Computed values

Formula	Symmetry	Method	Theoretical band gap [eV]
LiTeOF₅ (lithium pentafluoroorthotellurate)	#12	DD-r2SCANH with spin-orbit coupling	8.48
Sr₃NCl₃	#221	DD-RSH-CAM with spin-orbit coupling	2.98
KSrHgSb	F-43m	r2SCAN+rVV10	1.22
LuYCl6	Amm2	HSE06	4.81
ThPt₂Al₂	#129	r2SCAN	0.00
PtTeS	#194	HSE06	0.76
AgP₄Br	#2	r2SCAN	0.69
(NH₄)₂(Br₃)Br	#17	r2SCAN+rVV10	2.14